## CaCo₂O₄ (Pmmn)
r²SCAN+U results
shear modulus: 79 GPa
tensile modulus: 204 GPa

## molybdenum trichloride (MoCl₃) (Pnna)
r²SCAN+U+rVV10 results
ΔE_f: -1.26 eV per atom
experiment: MoCl3 (phase not stated): formation enthalpy -1 eV/atom (298 K)